Calculated properties

Q: What does G0W0@ωB97X-D3(BJ)//ωB97X-D3(BJ) give for gaseous Ge(OH)4 (name: tetrahydroxygermane)?
A: The ionization energy of occupied level 7, counted from the highest, degenerate levels grouped is 17.6 eV and the ionization energy of occupied level 8, counted from the highest, degenerate levels grouped is 19.9 eV.

Task: estimate the G0W0@ωB97X-D3(BJ)//ωB97X-D3(BJ) result for gaseous SiCl3(Me-amd) (name: trichloro(N,N'-dimethylacetamidinato)silane).
Answer: ionization energy of occupied level 7, counted from the highest, degenerate levels grouped 11.9 eV, ionization energy of occupied level 8, counted from the highest, degenerate levels grouped 12.7 eV, ionization energy of occupied level 9, counted from the highest, degenerate levels grouped 13.1 eV, ionization energy of occupied level 10, counted from the highest, degenerate levels grouped 13.8 eV, ionization energy of occupied level 11, counted from the highest, degenerate levels grouped 14.0 eV and ionization energy of occupied level 12, counted from the highest, degenerate levels grouped 14.7 eV

Q: What does G0W0@ωB97X-D3(BJ)//ωB97X-D3(BJ) give for gaseous ZrCl(OMe) (name: chloro(methoxo)zirconium) (remark: not checked against measurements; a ground state's spin is unsure)?
A: The ionization energy of occupied level 7, counted from the highest, degenerate levels grouped is 15.8 eV, the ionization energy of occupied level 8, counted from the highest, degenerate levels grouped is 15.8 eV, the ionization energy of occupied level 9, counted from the highest, degenerate levels grouped is 15.8 eV, the ionization energy of occupied level 10, counted from the highest, degenerate levels grouped is 22.3 eV, the ionization energy of occupied level 11, counted from the highest, degenerate levels grouped is 23.7 eV and the ionization energy of occupied level 12, counted from the highest, degenerate levels grouped is 30.3 eV.

Task: estimate the G0W0@ωB97X-D3(BJ)//ωB97X-D3(BJ) result for gaseous PdH(acac) (name: (acetylacetonato)hydridopalladium) (remark: not checked against measurements).
Answer: ionization energy of occupied level 7, counted from the highest, degenerate levels grouped 12.4 eV, ionization energy of occupied level 8, counted from the highest, degenerate levels grouped 12.7 eV, ionization energy of occupied level 9, counted from the highest, degenerate levels grouped 13.2 eV, ionization energy of occupied level 10, counted from the highest, degenerate levels grouped 14.0 eV, ionization energy of occupied level 11, counted from the highest, degenerate levels grouped 14.3 eV and ionization energy of occupied level 12, counted from the highest, degenerate levels grouped 14.6 eV

Q: What does G0W0@ωB97X-D3(BJ)//ωB97X-D3(BJ) give for gaseous RuH2(PF3)2 (name: dihydridobis(trifluorophosphine)ruthenium) (remark: not checked against measurements)?
A: The ionization energy of occupied level 7, counted from the highest, degenerate levels grouped is 14.2 eV, the ionization energy of occupied level 8, counted from the highest, degenerate levels grouped is 15.8 eV, the ionization energy of occupied level 9, counted from the highest, degenerate levels grouped is 16.2 eV, the ionization energy of occupied level 10, counted from the highest, degenerate levels grouped is 17.3 eV, the ionization energy of occupied level 11, counted from the highest, degenerate levels grouped is 18.6 eV and the ionization energy of occupied level 12, counted from the highest, degenerate levels grouped is 19.4 eV.

Task: estimate the G0W0@ωB97X-D3(BJ)//ωB97X-D3(BJ) result for gaseous SiCpF2 (name: (cyclopentadienyl)difluorosilicon) (remark: not checked against measurements).
Answer: ionization energy of occupied level 7, counted from the highest, degenerate levels grouped 14.3 eV, ionization energy of occupied level 8, counted from the highest, degenerate levels grouped 14.8 eV, ionization energy of occupied level 9, counted from the highest, degenerate levels grouped 15.1 eV, ionization energy of occupied level 10, counted from the highest, degenerate levels grouped 15.4 eV, ionization energy of occupied level 11, counted from the highest, degenerate levels grouped 15.8 eV and ionization energy of occupied level 12, counted from the highest, degenerate levels grouped 16.3 eV

Q: What does G0W0@ωB97X-D3(BJ)//ωB97X-D3(BJ) give for gaseous AsPhCl2 (name: dichloro(phenyl)arsine)?
A: The ionization energy of occupied level 7, counted from the highest, degenerate levels grouped is 12.7 eV, the ionization energy of occupied level 8, counted from the highest, degenerate levels grouped is 13.0 eV, the ionization energy of occupied level 9, counted from the highest, degenerate levels grouped is 13.1 eV, the ionization energy of occupied level 10, counted from the highest, degenerate levels grouped is 13.9 eV, the ionization energy of occupied level 11, counted from the highest, degenerate levels grouped is 14.3 eV and the ionization energy of occupied level 12, counted from the highest, degenerate levels grouped is 15.0 eV.

Q: What does G0W0@ωB97X-D3(BJ)//ωB97X-D3(BJ) give for gaseous NHSiMe3 (name: trimethylsilylaminyl radical) (remark: not checked against measurements)?
A: The ionization energy of occupied level 7, counted from the highest, degenerate levels grouped is 13.6 eV, the ionization energy of occupied level 8, counted from the highest, degenerate levels grouped is 13.7 eV, the ionization energy of occupied level 9, counted from the highest, degenerate levels grouped is 14.1 eV, the ionization energy of occupied level 10, counted from the highest, degenerate levels grouped is 14.6 eV, the ionization energy of occupied level 11, counted from the highest, degenerate levels grouped is 14.9 eV and the ionization energy of occupied level 12, counted from the highest, degenerate levels grouped is 16.3 eV.

Q: What does G0W0@ωB97X-D3(BJ)//ωB97X-D3(BJ) give for gaseous CoF (name: cobalt monofluoride) (remark: not checked against measurements; a ground state's spin is unsure; spin-contaminated)?
A: The ionization energy of occupied level 7, counted from the highest, degenerate levels grouped is 13.5 eV, the ionization energy of occupied level 8, counted from the highest, degenerate levels grouped is 13.6 eV, the ionization energy of occupied level 9, counted from the highest, degenerate levels grouped is 14.3 eV and the ionization energy of occupied level 10, counted from the highest, degenerate levels grouped is 33.8 eV.

Task: estimate the G0W0@ωB97X-D3(BJ)//ωB97X-D3(BJ) result for gaseous TiHCl (name: chlorohydridotitanium) (remark: not checked against measurements).
Answer: ionization energy of occupied level 7, counted from the highest, degenerate levels grouped 12.6 eV and ionization energy of occupied level 8, counted from the highest, degenerate levels grouped 23.9 eV